Calculations on the point defect Ga_C in 4H-SiC (P63mc, No. 186) (Wyckoff position 2b at (1/3, 2/3, 0.44)) with r²SCAN with HSE06 band edges (remark: further charges may be stable) yield a (3+/2+) thermodynamic transition level above the valence band edge of 0.13 eV, a (3+/2+) thermodynamic transition level below the conduction band edge of 3.01 eV, a (2+/1+) thermodynamic transition level above the valence band edge of 0.73 eV, a (2+/1+) thermodynamic transition level below the conduction band edge of 2.42 eV, a (1+/0) thermodynamic transition level above the valence band edge of 1.32 eV and a (1+/0) thermodynamic transition level below the conduction band edge of 1.82 eV. Calculations on Tl on S's site in Tl2SiS3 (P-1) (site 2i at 0.13 0.51 0.23) with DFT-HSE06 (remark: further charges may be stable) yield a (1-/2-) thermodynamic transition level above the valence band edge of 2.63 eV and a (1-/2-) thermodynamic transition level below the conduction band edge of 0.01 eV. With PBE0, we obtain for H_i–La_Al in alpha-Al2O3 (R-3c, No. 167) (remark: the host may rearrange around La_Al–H_i(+3)) a (3+/2+) thermodynamic transition level above the valence band edge of 0.48 eV. Calculations on the point defect V_Ge in type-II clathrate Ge (site 8a: 0.12 0.12 0.12) with DD-RSH-CAM (remark: In silicon so small a cell misses the pairing of the vacancy's bonds, so +1 comes out stable, which it isn't, and in r2SCAN the levels were 0.4 eV off) yield a (2+/1+) thermodynamic transition level above the valence band edge of 0.65 eV, a (2+/1+) thermodynamic transition level below the conduction band edge of 0.84 eV, a (1+/0) thermodynamic transition level above the valence band edge of 0.73 eV, a (1+/0) thermodynamic transition level below the conduction band edge of 0.76 eV, a (0/1-) thermodynamic transition level above the valence band edge of 1.47 eV and a (0/1-) thermodynamic transition level below the conduction band edge of 0.02 eV. With DFT-HSE06, we obtain for the point defect Eu_Zn in MgZnS2 (P-4m2, No. 115) a (1+/0) thermodynamic transition level above the valence band edge of 0.91 eV and a (1+/0) thermodynamic transition level below the conduction band edge of 2.90 eV. With DFT-HSE06, we obtain for the point defect V_Cl in antiperovskite Na3OCl a (1+/0) thermodynamic transition level above the valence band edge of 2.85 eV, a (1+/0) thermodynamic transition level below the conduction band edge of 0.74 eV, a (0/1-) thermodynamic transition level above the valence band edge of 3.41 eV and a (0/1-) thermodynamic transition level below the conduction band edge of 0.17 eV. With r²SCAN with HSE06 band edges, we obtain for Ta on W's site in Ba3W2O9 (R-3c) (remark: further charges may be stable) a (0/1-) thermodynamic transition level above the valence band edge of 1.25 eV and a (0/1-) thermodynamic transition level below the conduction band edge of 3.76 eV. With DFT-HSE06, we obtain for the point defect O_i in tetragonal LaVO4 (I41/amd, No. 141) a (1+/0) thermodynamic transition level above the valence band edge of 0.95 eV, a (1+/0) thermodynamic transition level below the conduction band edge of 3.63 eV, a (0/2-) thermodynamic transition level above the valence band edge of 3.58 eV and a (0/2-) thermodynamic transition level below the conduction band edge of 1.00 eV. Calculations on the point defect H_i in LiInMo3O8 (P3m1, No. 156) with r²SCAN with HSE06 band edges yield a (1+/0) thermodynamic transition level above the valence band edge of 1.20 eV, a (1+/0) thermodynamic transition level below the conduction band edge of 1.48 eV, a (0/1-) thermodynamic transition level above the valence band edge of 2.36 eV and a (0/1-) thermodynamic transition level below the conduction band edge of 0.32 eV. Calculations on Al on Ge's site in Ag2HgGeS4 (I-42m) with DFT-HSE06 (remark: further charges may be stable) yield a (1+/1-) thermodynamic transition level above the valence band edge of 0.12 eV and a (1+/1-) thermodynamic transition level below the conduction band edge of 1.10 eV. Calculations on the point defect H_i in high-temperature GeSe2 with DFT-HSE06 (remark: further charges may be stable) yield a (1+/1-) thermodynamic transition level above the valence band edge of 1.69 eV and a (1+/1-) thermodynamic transition level below the conduction band edge of 0.83 eV. Calculations on the point defect H_i in chalcopyrite GaAlAs2 with DD-RSH-CAM yield a (1+/1-) thermodynamic transition level above the valence band edge of 0.98 eV and a (1+/1-) thermodynamic transition level below the conduction band edge of 1.15 eV.